According to r²SCAN, a defect pair of substitutional Bi and a Si interstitial in elemental silicon (net spin 1 μB at charge +2 and 0 μB at charge +1, in a metastable form at charge +2) (remark: one charge is never the lowest (negative U); the pair isn't bound at some charges; this method missed its lab check) has an E(2+/+) - E_VBM of 0.07 eV and an E_CBM - E(2+/+) of 0.70 eV.